{"compound": "orthorhombic Ti₂Ta₂VB₆", "space_group": "Cmmm", "method": "r²SCAN", "reflectivity (450 nm) [%]": 46, "reflectivity (550 nm) [%]": 48, "reflectivity (633 nm) [%]": 52, "reflectivity (650 nm) [%]": 52}
{"compound": "cubic Au₄InSn₁₂", "space_group": "Im3̄", "method": "r²SCAN", "reflectivity (450 nm) [%]": 74, "reflectivity (550 nm) [%]": 71, "reflectivity (633 nm) [%]": 70, "reflectivity (650 nm) [%]": 70}
{"compound": "tetragonal Ti₃MnRu₂", "space_group": "P4/mmm", "method": "r²SCAN", "reflectivity (450 nm) [%]": 53, "reflectivity (550 nm) [%]": 54, "reflectivity (633 nm) [%]": 58, "reflectivity (650 nm) [%]": 57}
{"compound": "hexagonal TiCo₆P₄", "space_group": "P6̄m2", "method": "r²SCAN", "reflectivity (450 nm) [%]": 51, "reflectivity (550 nm) [%]": 54, "reflectivity (633 nm) [%]": 54, "reflectivity (650 nm) [%]": 54}
{"compound": "monoclinic Ca₈IrGa₂", "space_group": "C2/m", "method": "r²SCAN", "reflectivity (450 nm) [%]": 53, "reflectivity (550 nm) [%]": 53, "reflectivity (633 nm) [%]": 56, "reflectivity (650 nm) [%]": 56}
{"compound": "monoclinic BaIr₂Sb₂", "space_group": "P2₁/m", "method": "r²SCAN", "reflectivity (450 nm) [%]": 37, "reflectivity (550 nm) [%]": 47, "reflectivity (633 nm) [%]": 52, "reflectivity (650 nm) [%]": 53}
{"compound": "hexagonal Mn₂GaN", "space_group": "P6₃/mmc", "method": "r²SCAN", "reflectivity (450 nm) [%]": 48, "reflectivity (550 nm) [%]": 52, "reflectivity (633 nm) [%]": 54, "reflectivity (650 nm) [%]": 55}
{"compound": "cubic MnCu₃", "space_group": "Pm3̄m", "method": "r²SCAN", "reflectivity (450 nm) [%]": 61, "reflectivity (550 nm) [%]": 51, "reflectivity (633 nm) [%]": 47, "reflectivity (650 nm) [%]": 49}
{"compound": "Li2TaO3", "space_group": "Immm", "method": "r²SCAN", "reflectivity (450 nm) [%]": 28, "reflectivity (550 nm) [%]": 35, "reflectivity (633 nm) [%]": 35, "reflectivity (650 nm) [%]": 35}
{"compound": "orthorhombic Zn₂Ga", "space_group": "Pnma", "method": "r²SCAN", "reflectivity (450 nm) [%]": 78, "reflectivity (550 nm) [%]": 75, "reflectivity (633 nm) [%]": 70, "reflectivity (650 nm) [%]": 69}
{"compound": "triclinic Au₆GaSi", "space_group": "P1̄", "method": "r²SCAN", "reflectivity (450 nm) [%]": 71, "reflectivity (550 nm) [%]": 76, "reflectivity (633 nm) [%]": 76, "reflectivity (650 nm) [%]": 76}
{"compound": "trigonal Hf₃IrCu₂", "space_group": "P3̄m1", "method": "r²SCAN", "reflectivity (450 nm) [%]": 41, "reflectivity (550 nm) [%]": 54, "reflectivity (633 nm) [%]": 62, "reflectivity (650 nm) [%]": 63}
{"compound": "Mg6GaGe2", "space_group": "Immm", "method": "r²SCAN", "reflectivity (450 nm) [%]": 59, "reflectivity (550 nm) [%]": 44, "reflectivity (633 nm) [%]": 36, "reflectivity (650 nm) [%]": 34}
{"compound": "trigonal YScCTe", "space_group": "P3̄m1", "method": "r²SCAN", "reflectivity (450 nm) [%]": 30, "reflectivity (550 nm) [%]": 37, "reflectivity (633 nm) [%]": 38, "reflectivity (650 nm) [%]": 38}
{"compound": "monoclinic Ca₃Au₂Sb₂", "space_group": "C2/m", "method": "r2SCAN+rVV10", "reflectivity (450 nm) [%]": 50, "reflectivity (550 nm) [%]": 42, "reflectivity (633 nm) [%]": 37, "reflectivity (650 nm) [%]": 37}
{"compound": "Ti2Ni3Si", "space_group": "P63/mmc", "method": "r²SCAN", "reflectivity (450 nm) [%]": 57, "reflectivity (550 nm) [%]": 58, "reflectivity (633 nm) [%]": 57, "reflectivity (650 nm) [%]": 57}
{"compound": "ScB2C", "space_group": "Pbam", "method": "r²SCAN", "reflectivity (450 nm) [%]": 30, "reflectivity (550 nm) [%]": 35, "reflectivity (633 nm) [%]": 40, "reflectivity (650 nm) [%]": 41}
{"compound": "orthorhombic Ta₁₄NbRu", "space_group": "Cmmm", "method": "r²SCAN", "reflectivity (450 nm) [%]": 50, "reflectivity (550 nm) [%]": 51, "reflectivity (633 nm) [%]": 54, "reflectivity (650 nm) [%]": 56}
{"compound": "tetragonal Zr₂SnSb₃", "space_group": "P4̄m2", "method": "r²SCAN", "reflectivity (450 nm) [%]": 53, "reflectivity (550 nm) [%]": 54, "reflectivity (633 nm) [%]": 51, "reflectivity (650 nm) [%]": 51}
{"compound": "tetragonal BaPd₂Zn₉", "space_group": "I4₁/amd", "method": "r²SCAN", "reflectivity (450 nm) [%]": 59, "reflectivity (550 nm) [%]": 66, "reflectivity (633 nm) [%]": 69, "reflectivity (650 nm) [%]": 70}
{"compound": "tetragonal V₅Mo₄Pd", "space_group": "P4/mmm", "method": "r²SCAN", "reflectivity (450 nm) [%]": 56, "reflectivity (550 nm) [%]": 60, "reflectivity (633 nm) [%]": 63, "reflectivity (650 nm) [%]": 64}
{"compound": "orthorhombic GaGeTe₃", "space_group": "Cmc2₁", "method": "r2SCAN+rVV10", "reflectivity (450 nm) [%]": 46, "reflectivity (550 nm) [%]": 37, "reflectivity (633 nm) [%]": 37, "reflectivity (650 nm) [%]": 37}
{"compound": "W2Al5", "space_group": "P4/mbm", "method": "r²SCAN", "reflectivity (450 nm) [%]": 46, "reflectivity (550 nm) [%]": 52, "reflectivity (633 nm) [%]": 56, "reflectivity (650 nm) [%]": 56}
{"compound": "orthorhombic Ti₅TaIr₆", "space_group": "Immm", "method": "r²SCAN", "reflectivity (450 nm) [%]": 57, "reflectivity (550 nm) [%]": 57, "reflectivity (633 nm) [%]": 57, "reflectivity (650 nm) [%]": 57}
{"compound": "orthorhombic YMg₂Zn₄", "space_group": "Immm", "method": "r²SCAN", "reflectivity (450 nm) [%]": 62, "reflectivity (550 nm) [%]": 65, "reflectivity (633 nm) [%]": 69, "reflectivity (650 nm) [%]": 69}
{"compound": "Mg5CuGa4", "space_group": "P4/mmm", "method": "r²SCAN", "reflectivity (450 nm) [%]": 74, "reflectivity (550 nm) [%]": 82, "reflectivity (633 nm) [%]": 87, "reflectivity (650 nm) [%]": 88}
{"compound": "CsCl-type YbMg", "method": "r²SCAN", "reflectivity (450 nm) [%]": 55, "reflectivity (550 nm) [%]": 59, "reflectivity (633 nm) [%]": 63, "reflectivity (650 nm) [%]": 64}
{"compound": "tetragonal Au₅AlBi", "space_group": "P4/mmm", "method": "r²SCAN", "reflectivity (450 nm) [%]": 64, "reflectivity (550 nm) [%]": 73, "reflectivity (633 nm) [%]": 78, "reflectivity (650 nm) [%]": 78}
{"compound": "orthorhombic PdZn₅", "space_group": "Cmmm", "method": "r²SCAN", "reflectivity (450 nm) [%]": 66, "reflectivity (550 nm) [%]": 70, "reflectivity (633 nm) [%]": 72, "reflectivity (650 nm) [%]": 72}
{"compound": "orthorhombic Ba₂Au₃P", "space_group": "Pmm2", "method": "r²SCAN", "reflectivity (450 nm) [%]": 42, "reflectivity (550 nm) [%]": 36, "reflectivity (633 nm) [%]": 34, "reflectivity (650 nm) [%]": 34}
{"compound": "monoclinic Sr₂Ga₂Al", "space_group": "C2/m", "method": "r²SCAN", "reflectivity (450 nm) [%]": 57, "reflectivity (550 nm) [%]": 54, "reflectivity (633 nm) [%]": 52, "reflectivity (650 nm) [%]": 52}
{"compound": "tetragonal Er₄Co₃Ga₁₆", "space_group": "P4/mmm", "method": "r²SCAN", "reflectivity (450 nm) [%]": 57, "reflectivity (550 nm) [%]": 57, "reflectivity (633 nm) [%]": 58, "reflectivity (650 nm) [%]": 58}